## hydrogen-passivated Si(100)-2×1 surface with a single H on every dimer atom, Cl atom (in Cl3Zr; bonded to Zr; one of 3 alike) of the adsorbed product of the step Si-H* + ZrCl4 → Si-ZrCl3* + HCl, coverage 0.85 per nm²
PBEsol ΔSCF on r2SCAN+rVV10 geometries results
remark: not checked against measurements; the product may have lower forms
Cl 2p3/2 core-level shift with respect to Zr-bound Cl in gaseous ZrCl$_{4}$: -1.86 eV

## bare W(110) surface, bis(cyclopentadienyl)dihydridomolybdenum adsorbed on a full inhibitor layer of bis(dimethylamino)dimethylsilane (bound by SiMe2(NMe2)2 → SiC4H12N* + C2H6N*; 1.3 per nm²), less one molecule per cell,, 1.48 nm² cell
transition-state theory on rev-vdW-DF2//r2SCAN+rVV10 results
remark: not checked against measurements; with estimated vibrations
Arrhenius parameter E$_{a}$ of molecular desorption at 250 °C: 4.20 eV
base-10 logarithm of the rate constant for desorption of the intact molecule in s⁻¹ at 150 °C: -32.2
base-10 logarithm of the rate constant for desorption of the intact molecule in s⁻¹ at 250 °C: -22.6
base-10 logarithm of the rate constant for desorption of the intact molecule in s⁻¹ at 350 °C: -16.1

## TeZn (F$\bar{4}$3m, cubic), La-for-Zn substitution
HSE06 results
remark: this charge state isn't settled
nearest-neighbour distance d$_{NN}$ of La (neighbour: Te), charge +1: 2.99 Å
La off-site displacement, q = +1: 1.55 Å
nearest-neighbour distance d$_{NN}$ of La (neighbour: Zn), charge 0: 2.97 Å
La off-site displacement, q = 0: 2.04 Å
nearest-neighbour distance d$_{NN}$ of La (neighbour: Zn), charge -1: 2.94 Å
La off-site displacement, q = -1: 1.20 Å

## cubic BN, interstitial O, charge -2, no free-carrier scattering
PBEsol (partly with r2SCAN force constants) + T-matrix and Boltzmann transport results
remark: the same calculation in r2SCAN missed its lab check on dopants that give free carriers; the defect's scattering is probably a little low
concentration of defects at which the phonon thermal conductivity at 300 K falls by 10%: 3e+18 cm^-3
concentration of defects at which the phonon thermal conductivity at 300 K falls by 50%: 4.2e+19 cm^-3